Computed values

According to DFT (r2SCAN), LiGaSe2 (I-42d) has a lattice thermal conductivity along the most conductive direction at 300 K (BTE, r2SCAN) of 13.46 W/(m K). At the DFT (r2SCAN) level, MgBeSe2 (I-42d) shows a lattice thermal conductivity along the most conductive direction at 300 K (BTE, r2SCAN) of 19.83 W/(m K) and a r2SCAN gain in phonon thermal conductivity at 300 K with all elements monoisotopic of 9.9 %. According to DFT (r2SCAN), M′-SmTaO4 has a lattice thermal conductivity along the most conductive direction at 300 K (BTE, r2SCAN) of 8.79 W/(m K). According to DFT (r2SCAN), Cu2ZrTe2Se (C2/m) has a lattice thermal conductivity along the most conductive direction at 300 K (BTE, r2SCAN) of 3.64 W/(m K). According to DFT (r2SCAN), K3BP2 (C2/c) has a lattice thermal conductivity along the most conductive direction at 300 K (BTE, r2SCAN) of 1.18 W/(m K). According to DFT (r2SCAN), spinel CdAl2O4 has a lattice thermal conductivity along the most conductive direction at 300 K (BTE, r2SCAN) of 11.28 W/(m K). At the DFT (r2SCAN) level, Sr6HfO8 (Fm-3m) shows a lattice thermal conductivity along the most conductive direction at 300 K (BTE, r2SCAN) of 4.83 W/(m K). At the DFT (r2SCAN) level, WMo2O6 (P2_1/c) (temperature: 300) (remark: without scattering by electrons; metallic, and in good metals electrons carry most of the heat; the lattice part leaves out scattering by electrons, so may be too high) shows a lattice thermal conductivity along the most conductive direction at 300 K (BTE, r2SCAN) of 30.81 W/(m K), a κL (avg., isotopically pure, 300 K, r2SCAN-BTE) of 27.07 W/(m K), a lattice contribution to the thermal conductivity along a at 300 K (Boltzmann transport, r2SCAN functional) of 24.54 W/(m K), a κph(300 K) parallel to b from the Peierls–Boltzmann equation at the r²SCAN level of 27.72 W/(m K) and a c-axis κ_lat at 300 K from first-principles Boltzmann transport (r²SCAN) of 30.66 W/(m K).